Relaxed structures from a DFT study of Pb on Ge's site at the Lomer edge dislocation in Ge (Fd-3m)

They can include metastable forms and reference structures, such as a clean host or a free molecule. Learned potentials proposed many of the starting structures, and made any amorphous part.

The defect in the dipole's cell (Ge559Pb, charge +2), relaxed in r2SCAN:
560
Lattice="19.962 -20.1924 -2.0262 19.9653 20.1924 1.9898 0 0 16.0607" pbc="T T T"
Ge 20.058 -18.034 -0.018
Ge 22.161 -16.592 -0.022
Ge 18.189 -16.535 -0.015
Ge 20.503 -12.269 -0.021
Ge 24.507 -12.274 -0.025
Ge 16.602 -12.207 -0.017
Ge 12.664 -12.082 -0.014
Ge 10.648 -10.764 -0.009
Ge 14.674 -10.764 -0.016
Ge 18.574 -10.79 -0.019
Ge 22.509 -10.818 -0.025
Ge 26.572 -10.85 -0.026
Ge 8.641 -6.779 -0.006
Ge 12.64 -6.778 -0.013
Ge 16.522 -6.611 -0.017
Ge 20.399 -6.489 -0.023
Ge 24.432 -6.449 -0.026
Ge 28.548 -6.333 -0.005
Ge 32.676 -6.334 -0.007
Ge 10.641 -5.485 -0.008
Ge 6.774 -5.274 -0.006
Ge 14.511 -5.272 -0.011
Ge 18.361 -5.055 -0.02
Ge 22.339 -5.028 -0.024
Ge 26.401 -4.95 -0.023
Ge 34.822 -4.953 -0.028
Ge 9.394 -1.322 -0.009
Ge 11.886 -1.322 -0.006
Ge 5.64 -0.828 -0.002
Ge 15.64 -0.827 -0.015
Ge 1.615 -0.747 0
Ge 19.673 -0.745 -0.019
Ge 23.714 -0.683 -0.021
Ge 37.511 -0.685 -0.033
Ge 27.776 -0.504 0.002
Ge 33.455 -0.504 -0.003
Ge 30.611 -4.859 0.083
Ge 19.687 -19.442 1.988
Ge 22.343 -15.159 1.986
Ge 18.372 -15.124 1.992
Ge 20.408 -13.693 1.987
Ge 24.43 -13.741 1.983
Ge 16.53 -13.577 1.991
Ge 10.642 -9.427 1.997
Ge 14.669 -9.424 1.99
Ge 18.572 -9.397 1.989
Ge 22.509 -9.366 1.983
Ge 26.567 -9.357 1.99
Ge 30.61 -9.342 1.983
Ge 8.627 -8.11 2.002
Ge 12.663 -8.108 1.996
Ge 16.6 -7.981 1.992
Ge 20.499 -7.915 1.986
Ge 24.507 -7.917 1.983
Ge 28.573 -7.847 1.994
Ge 10.64 -4.183 1.999
Ge 6.865 -3.913 2.002
Ge 14.415 -3.912 1.995
Ge 18.165 -3.639 1.986
Ge 22.153 -3.594 1.983
Ge 26.266 -3.488 1.983
Ge 34.961 -3.492 1.979
Ge 30.616 -3.247 2.008
Ge 8.866 -2.61 1.998
Ge 12.414 -2.61 2.002
Ge 5.189 -2.224 2.005
Ge 16.093 -2.222 1.993
Ge 20.048 -2.152 1.989
Ge 24.07 -2.103 1.985
Ge 37.154 -2.105 1.972
Ge 28.234 -1.963 1.979
Ge 32.994 -1.964 1.973
Ge 8.277 1.964 2.002
Ge 13.007 1.964 1.997
Ge 4.113 2.108 2.006
Ge 17.175 2.106 1.993
Ge 21.198 2.156 1.99
Ge 25.142 2.241 1.997
Ge 36.088 2.244 1.985
Ge 28.843 2.613 1.974
Ge 32.388 2.612 1.978
Ge 10.64 3.236 1.999
Ge 6.307 3.492 2.001
Ge 14.978 3.489 1.998
Ge 19.094 3.596 1.996
Ge 23.075 3.652 1.998
Ge 26.839 3.914 1.983
Ge 34.393 3.914 1.976
Ge 30.617 4.188 1.98
Ge 8.622 7.824 2
Ge 12.67 7.822 1.998
Ge 16.748 7.914 1.996
Ge 20.753 7.917 1.993
Ge 24.655 7.982 1.986
Ge 28.593 8.11 1.982
Ge 10.646 9.331 2
Ge 14.681 9.339 1.997
Ge 18.745 9.368 1.995
Ge 22.682 9.397 1.989
Ge 26.586 9.425 1.987
Ge 24.728 13.577 1.987
Ge 16.828 13.738 1.996
Ge 20.856 13.698 1.993
Ge 22.893 15.132 1.99
Ge 18.919 15.16 1.992
Ge 20.054 -18.036 3.996
Ge 22.158 -16.594 3.992
Ge 18.179 -16.545 3.994
Ge 20.504 -12.267 3.994
Ge 24.504 -12.278 3.993
Ge 16.601 -12.207 3.998
Ge 12.665 -12.08 4.001
Ge 26.568 -10.858 3.994
Ge 10.648 -10.763 4.006
Ge 14.674 -10.763 3.999
Ge 18.574 -10.79 3.996
Ge 22.51 -10.818 3.991
Ge 8.64 -6.779 4.009
Ge 12.64 -6.778 4.003
Ge 16.523 -6.611 3.998
Ge 20.401 -6.488 3.991
Ge 24.433 -6.449 3.989
Ge 28.561 -6.308 3.99
Ge 32.663 -6.311 3.987
Ge 10.641 -5.485 4.007
Ge 6.773 -5.274 4.01
Ge 14.512 -5.272 4.004
Ge 18.362 -5.055 3.995
Ge 22.343 -5.028 3.991
Ge 26.404 -4.953 3.99
Ge 34.818 -4.956 3.985
Ge 30.612 -4.773 4.005
Ge 9.393 -1.322 4.006
Ge 11.886 -1.322 4.009
Ge 5.637 -0.829 4.013
Ge 15.643 -0.827 4
Ge 1.608 -0.748 4.015
Ge 19.679 -0.746 3.995
Ge 23.727 -0.686 3.992
Ge 37.498 -0.688 3.981
Ge 27.835 -0.546 3.988
Ge 33.396 -0.546 3.982
Ge 7.864 0.548 4.01
Ge 13.417 0.548 4.004
Ge 3.763 0.69 4.013
Ge 17.524 0.689 4.001
Ge 21.571 0.749 3.998
Ge 25.606 0.832 3.994
Ge 35.626 0.833 3.98
Ge 29.369 1.323 3.982
Ge 31.863 1.322 3.985
Ge 10.644 4.771 4.007
Ge 6.44 4.954 4.009
Ge 14.849 4.951 4.005
Ge 18.91 5.029 4.002
Ge 22.886 5.063 4.002
Ge 26.744 5.274 3.989
Ge 34.483 5.276 3.983
Ge 30.615 5.488 3.987
Ge 8.594 6.305 4.007
Ge 12.693 6.303 4.005
Ge 16.821 6.447 4.004
Ge 20.849 6.493 4.004
Ge 24.732 6.612 3.995
Ge 28.615 6.78 3.991
Ge 32.616 6.781 3.984
Ge 14.691 10.832 4.012
Ge 18.749 10.82 4.003
Ge 22.683 10.791 3.997
Ge 26.582 10.766 3.994
Ge 24.655 12.208 3.995
Ge 12.684 12.344 4.017
Ge 16.75 12.27 4.004
Ge 20.756 12.271 3.999
Ge 23.082 16.548 3.998
Ge 19.104 16.593 4
Ge 21.207 18.038 3.996
Ge 19.688 -19.442 6.003
Ge 22.34 -15.163 6
Ge 18.371 -15.124 5.998
Ge 20.407 -13.694 5.998
Ge 24.426 -13.746 5.998
Ge 16.529 -13.577 6.005
Ge 10.642 -9.427 6.013
Ge 14.67 -9.424 6.006
Ge 18.573 -9.397 6.003
Ge 22.509 -9.367 5.998
Ge 26.573 -9.347 5.997
Ge 30.61 -9.338 5.995
Ge 8.626 -8.109 6.018
Ge 12.663 -8.108 6.011
Ge 16.601 -7.981 6.007
Ge 20.5 -7.915 6
Ge 24.508 -7.917 5.997
Ge 28.584 -7.828 5.996
Ge 10.64 -4.183 6.014
Ge 6.864 -3.913 6.017
Ge 14.415 -3.912 6.011
Ge 18.167 -3.639 6.001
Ge 22.157 -3.594 5.998
Ge 26.275 -3.488 5.995
Ge 34.952 -3.492 5.992
Ge 30.616 -3.236 5.994
Ge 8.866 -2.61 6.013
Ge 12.414 -2.61 6.017
Ge 5.188 -2.225 6.02
Ge 16.094 -2.222 6.008
Ge 20.051 -2.152 6.004
Ge 24.076 -2.104 6
Ge 37.148 -2.107 5.987
Ge 28.246 -1.962 5.997
Ge 32.983 -1.963 5.991
Ge 8.275 1.964 6.017
Ge 13.008 1.963 6.011
Ge 4.11 2.107 6.02
Ge 17.177 2.106 6.008
Ge 21.202 2.154 6.003
Ge 25.158 2.226 6
Ge 36.071 2.229 5.987
Ge 28.841 2.61 5.991
Ge 32.39 2.609 5.994
Ge 10.64 3.234 6.013
Ge 6.306 3.491 6.016
Ge 14.979 3.487 6.012
Ge 19.097 3.594 6.01
Ge 23.084 3.643 6.007
Ge 26.84 3.913 5.998
Ge 34.392 3.914 5.991
Ge 30.616 4.183 5.994
Ge 8.622 7.822 6.016
Ge 12.67 7.82 6.014
Ge 16.751 7.91 6.014
Ge 20.753 7.919 6.008
Ge 24.656 7.982 6.002
Ge 28.593 8.111 5.997
Ge 10.646 9.33 6.015
Ge 14.685 9.332 6.017
Ge 18.745 9.368 6.011
Ge 22.683 9.397 6.005
Ge 26.586 9.426 6.002
Ge 24.727 13.578 6.003
Ge 16.827 13.738 6.011
Ge 20.854 13.698 6.008
Ge 22.891 15.132 6.005
Ge 18.915 15.16 6.007
Ge 20.057 -18.035 8.011
Ge 22.16 -16.594 8.008
Ge 18.189 -16.535 8.004
Ge 20.502 -12.27 8.008
Ge 24.504 -12.279 8.002
Ge 16.601 -12.207 8.013
Ge 12.664 -12.082 8.016
Ge 26.568 -10.858 7.999
Ge 10.648 -10.764 8.021
Ge 14.674 -10.765 8.014
Ge 18.574 -10.791 8.011
Ge 22.508 -10.819 8.005
Ge 8.64 -6.779 8.024
Ge 12.64 -6.778 8.018
Ge 16.523 -6.611 8.013
Ge 20.401 -6.488 8.006
Ge 24.433 -6.449 8.004
Ge 28.561 -6.308 8.002
Ge 32.663 -6.311 8
Ge 10.641 -5.485 8.023
Ge 6.773 -5.274 8.025
Ge 14.512 -5.272 8.019
Ge 18.362 -5.055 8.01
Ge 22.343 -5.028 8.007
Ge 26.404 -4.953 8.003
Ge 34.818 -4.956 7.998
Ge 30.612 -4.773 7.983
Ge 9.393 -1.322 8.021
Ge 11.886 -1.322 8.024
Ge 5.637 -0.829 8.027
Ge 15.643 -0.827 8.015
Ge 1.608 -0.748 8.029
Ge 19.68 -0.746 8.01
Ge 23.727 -0.686 8.006
Ge 37.499 -0.688 7.994
Ge 27.835 -0.546 8.005
Ge 33.396 -0.546 7.998
Ge 7.864 0.548 8.025
Ge 13.417 0.548 8.019
Ge 3.763 0.69 8.028
Ge 17.524 0.689 8.016
Ge 21.571 0.749 8.013
Ge 25.606 0.832 8.008
Ge 35.626 0.833 7.994
Ge 29.369 1.323 8
Ge 31.863 1.322 8.003
Ge 10.644 4.769 8.021
Ge 14.85 4.949 8.019
Ge 6.439 4.952 8.024
Ge 18.913 5.026 8.016
Ge 22.887 5.063 8.009
Ge 26.744 5.274 8.004
Ge 34.483 5.276 7.998
Ge 30.615 5.488 7.999
Ge 8.594 6.302 8.022
Ge 12.693 6.3 8.02
Ge 16.824 6.442 8.019
Ge 20.85 6.492 8.015
Ge 24.732 6.612 8.01
Ge 28.615 6.78 8.005
Ge 32.616 6.781 7.998
Ge 14.684 10.842 8.019
Ge 18.748 10.82 8.018
Ge 22.682 10.791 8.012
Ge 26.582 10.766 8.009
Ge 24.654 12.208 8.01
Ge 16.749 12.271 8.018
Ge 20.755 12.272 8.014
Ge 12.673 12.362 8.019
Ge 23.08 16.548 8.013
Ge 19.1 16.593 8.015
Ge 21.204 18.037 8.011
Ge 19.695 -19.441 10.018
Ge 22.343 -15.159 10.016
Ge 18.371 -15.125 10.017
Ge 20.407 -13.695 10.015
Ge 24.43 -13.741 10.013
Ge 16.53 -13.577 10.021
Ge 10.643 -9.428 10.027
Ge 14.669 -9.425 10.021
Ge 18.572 -9.397 10.018
Ge 22.508 -9.367 10.012
Ge 26.567 -9.357 10.003
Ge 30.61 -9.342 10.006
Ge 8.627 -8.11 10.033
Ge 12.663 -8.109 10.026
Ge 16.6 -7.981 10.021
Ge 20.499 -7.915 10.015
Ge 24.507 -7.918 10.011
Ge 28.573 -7.847 9.997
Ge 10.64 -4.183 10.03
Ge 6.865 -3.913 10.032
Ge 14.415 -3.912 10.026
Ge 18.165 -3.639 10.016
Ge 22.153 -3.594 10.013
Ge 26.266 -3.488 10.008
Ge 34.961 -3.492 10.004
Ge 30.616 -3.246 9.98
Ge 8.866 -2.61 10.029
Ge 12.414 -2.61 10.033
Ge 5.189 -2.224 10.035
Ge 16.093 -2.222 10.024
Ge 20.048 -2.152 10.02
Ge 24.07 -2.103 10.015
Ge 37.154 -2.104 10.002
Ge 28.234 -1.963 10.014
Ge 32.994 -1.963 10.008
Ge 8.276 1.964 10.032
Ge 13.007 1.963 10.027
Ge 4.112 2.108 10.035
Ge 17.175 2.106 10.022
Ge 21.198 2.155 10.018
Ge 25.142 2.241 10.002
Ge 36.087 2.244 9.99
Ge 28.844 2.613 10.007
Ge 32.388 2.612 10.01
Ge 10.64 3.235 10.029
Ge 6.307 3.491 10.031
Ge 14.978 3.488 10.028
Ge 19.094 3.595 10.026
Ge 23.075 3.652 10.017
Ge 26.839 3.914 10.012
Ge 34.393 3.914 10.005
Ge 30.617 4.188 10.007
Ge 8.622 7.822 10.028
Ge 12.67 7.82 10.026
Ge 16.751 7.909 10.023
Ge 20.754 7.917 10.022
Ge 24.655 7.981 10.016
Ge 28.593 8.109 10.012
Ge 10.646 9.33 10.026
Ge 14.685 9.332 10.021
Ge 18.746 9.367 10.025
Ge 22.683 9.397 10.019
Ge 26.586 9.425 10.017
Ge 24.727 13.578 10.018
Ge 16.827 13.738 10.025
Ge 20.854 13.698 10.023
Ge 22.891 15.132 10.02
Ge 18.915 15.16 10.022
Ge 30.611 -4.86 11.905
Ge 20.058 -18.033 12.027
Ge 22.161 -16.592 12.023
Ge 18.186 -16.539 12.025
Ge 20.503 -12.269 12.024
Ge 24.507 -12.274 12.021
Ge 16.602 -12.207 12.028
Ge 12.665 -12.082 12.031
Ge 26.572 -10.85 12.019
Ge 10.648 -10.764 12.036
Ge 14.674 -10.764 12.029
Ge 18.574 -10.79 12.026
Ge 22.509 -10.818 12.021
Ge 8.641 -6.779 12.039
Ge 12.64 -6.778 12.033
Ge 16.522 -6.612 12.028
Ge 20.399 -6.489 12.021
Ge 24.431 -6.449 12.018
Ge 28.547 -6.333 11.996
Ge 32.676 -6.335 11.994
Ge 10.641 -5.485 12.038
Ge 6.773 -5.274 12.04
Ge 14.511 -5.272 12.034
Ge 18.36 -5.055 12.026
Ge 22.339 -5.028 12.022
Ge 26.4 -4.95 12.015
Ge 34.822 -4.954 12.011
Ge 9.394 -1.322 12.037
Ge 11.886 -1.322 12.039
Ge 5.64 -0.828 12.043
Ge 15.64 -0.827 12.03
Ge 1.615 -0.747 12.044
Ge 19.673 -0.745 12.025
Ge 23.714 -0.683 12.019
Ge 37.511 -0.685 12.008
Ge 27.776 -0.505 11.991
Ge 33.456 -0.504 11.983
Ge 7.865 0.549 12.04
Ge 13.415 0.548 12.035
Ge 3.767 0.691 12.043
Ge 17.52 0.69 12.031
Ge 21.563 0.751 12.028
Ge 25.575 0.857 12.008
Ge 35.658 0.859 11.994
Ge 29.366 1.319 12.014
Ge 31.867 1.319 12.017
Ge 10.644 4.771 12.037
Ge 6.44 4.953 12.039
Ge 14.849 4.951 12.034
Ge 18.91 5.029 12.032
Ge 22.887 5.062 12.027
Ge 26.743 5.273 12.019
Ge 34.484 5.275 12.013
Ge 30.614 5.487 12.016
Ge 8.594 6.305 12.037
Ge 12.693 6.303 12.035
Ge 16.821 6.447 12.034
Ge 20.85 6.491 12.032
Ge 24.731 6.612 12.025
Ge 28.615 6.779 12.021
Ge 32.616 6.78 12.014
Ge 14.691 10.832 12.026
Ge 18.749 10.819 12.032
Ge 22.683 10.79 12.027
Ge 26.582 10.765 12.024
Ge 24.655 12.207 12.025
Ge 12.684 12.344 12.022
Ge 16.75 12.27 12.032
Ge 20.756 12.271 12.029
Ge 23.082 16.548 12.029
Ge 19.104 16.593 12.03
Ge 21.207 18.038 12.027
Ge 19.696 -19.44 14.034
Ge 22.343 -15.159 14.031
Ge 18.371 -15.125 14.034
Ge 20.407 -13.695 14.031
Ge 24.43 -13.74 14.028
Ge 16.53 -13.577 14.036
Ge 10.642 -9.428 14.043
Ge 14.67 -9.425 14.036
Ge 18.573 -9.397 14.034
Ge 22.509 -9.366 14.028
Ge 26.575 -9.344 14.027
Ge 30.61 -9.34 14.025
Ge 8.626 -8.11 14.048
Ge 12.663 -8.108 14.042
Ge 16.6 -7.981 14.037
Ge 20.5 -7.915 14.031
Ge 24.508 -7.916 14.027
Ge 28.587 -7.829 14.026
Ge 10.64 -4.184 14.045
Ge 6.867 -3.913 14.048
Ge 14.413 -3.913 14.041
Ge 18.158 -3.64 14.031
Ge 22.132 -3.595 14.028
Ge 26.216 -3.489 14.026
Ge 35.01 -3.493 14.022
Pb 30.616 -3.13 14.024
Ge 8.868 -2.61 14.044
Ge 12.413 -2.61 14.048
Ge 16.089 -2.221 14.039
Ge 20.036 -2.151 14.035
Ge 24.039 -2.102 14.031
Ge 37.184 -2.105 14.018
Ge 28.066 -1.86 14.027
Ge 33.164 -1.858 14.021
Ge 8.277 1.965 14.048
Ge 13.007 1.964 14.042
Ge 17.174 2.107 14.038
Ge 21.198 2.156 14.034
Ge 25.147 2.236 14.03
Ge 36.082 2.239 14.018
Ge 28.843 2.611 14.021
Ge 32.389 2.611 14.025
Ge 10.64 3.236 14.044
Ge 6.307 3.492 14.047
Ge 14.978 3.489 14.043
Ge 19.094 3.596 14.041
Ge 23.078 3.648 14.038
Ge 26.84 3.913 14.028
Ge 34.393 3.914 14.021
Ge 30.616 4.185 14.024
Ge 8.622 7.824 14.044
Ge 12.67 7.822 14.042
Ge 16.747 7.914 14.042
Ge 20.753 7.917 14.038
Ge 24.655 7.982 14.032
Ge 28.592 8.109 14.027
Ge 10.646 9.331 14.042
Ge 14.681 9.339 14.041
Ge 18.745 9.368 14.041
Ge 22.682 9.397 14.035
Ge 26.586 9.425 14.033
Ge 24.728 13.577 14.032
Ge 16.829 13.738 14.04
Ge 20.856 13.698 14.037
Ge 22.893 15.132 14.035
Ge 18.919 15.16 14.038
Ge 5.194 -2.224 14.05
Ge 4.113 2.108 14.051
Ge 13.415 0.548 16.05
Ge 17.52 0.69 16.047
Ge 21.563 0.751 16.044
Ge 35.658 0.859 16.041
Ge 29.365 1.32 16.029
Ge 31.867 1.319 16.032
Ge 14.849 4.951 16.05
Ge 18.91 5.029 16.047
Ge 22.887 5.062 16.044
Ge 26.743 5.273 16.035
Ge 34.484 5.275 16.029
Ge 30.614 5.487 16.031
Ge 16.821 6.447 16.05
Ge 20.85 6.492 16.047
Ge 24.731 6.612 16.04
Ge 28.615 6.779 16.036
Ge 32.616 6.78 16.029
Ge 14.682 10.845 16.049
Ge 18.748 10.82 16.048
Ge 22.682 10.791 16.042
Ge 26.582 10.765 16.039
Ge 24.655 12.208 16.04
Ge 16.748 12.272 16.048
Ge 20.755 12.272 16.045
Ge 12.669 12.363 16.05
Ge 23.091 16.547 16.044
Ge 19.126 16.593 16.046
Ge 21.22 18.039 16.042
Ge 7.866 0.549 16.055
Ge 3.767 0.692 16.059
Ge 25.574 0.858 16.055
Ge 10.644 4.771 16.052
Ge 6.44 4.954 16.055
Ge 8.594 6.306 16.053
Ge 12.693 6.304 16.051
